Calculated properties

1. Nb₂MoWSe₈, 2D slab: PBEsol formation energy per atom -0.74 eV atom⁻¹